According to HSE06 with spin-orbit coupling where it matters, averaged at 300 K, over all directions, γ-B has an avg. m_h* at the HSE06 level of 0.54 m₀. When B (β-rhombohedral, R-3m) is measured, the hole mass is 1.8 m_e.

According to DD-r2SCANH with spin-orbit coupling, SrSn2O3 (Pnma) has a calculated bandgap energy of 1.85 eV.

According to HSE06, Pb15CuZr16O48 (No. 1) has a calculated bandgap energy of 3.52 eV.

According to r2SCANh, ZnBe15Te8S8 (C2) has a bandgap calculated with spin–orbit coupling (SOC) of 2.98 eV, a density ρ of 4.16 g cm⁻³ and a formation energy with respect to competing phases of 88 meV/atom.

According to r²SCAN, the (1 1 2) Mg3Ag3Au2 surface (No. 47) has a surface energy γ of 0.92 J/m².

According to HSE06, GePN3 (No. 4) has a total magnetic moment per atom of 0.00 μ_B/atom.

At the r2SCAN+D4 level, SiS (Pnma) shows a total magnetic moment per atom of 0.00 μ_B/atom.

At the r²SCAN level, CaCe2B2N4 (Immm) shows an average volume per atom of 12.8 Å³/atom.

According to MS2, ScNbNi6 (No. 25) has a ΔE_f of -0.29 eV atom⁻¹.

At the r2SCAN+rVV10 level, Cu3TiS4 (I-42m) shows a largest atomic magnetic moment of 0.17 μ_B, a volume magnetization μ_0M of 0.07 T, an absolute spin polarisation at the Fermi level of 56 % and a min(E_non-FM) − E_FM of 6 meV per magnetic atom.

According to derived from a search for surface states (r2SCAN+rVV10), Cd3BeS4 (No. 31) (remark: may differ on a face or cut of like energy) has a semilocal E_g(surface)/E_g(bulk) of 100 %.

According to r²SCAN, UHf3N4 (R-3m) has a density ρ of 13.98 g cm⁻³, a formation energy with respect to competing phases of 12 meV/atom, a cohesive energy per atom of 7.31 eV atom⁻¹ and a D(E_F) of 0.38 per eV per atom.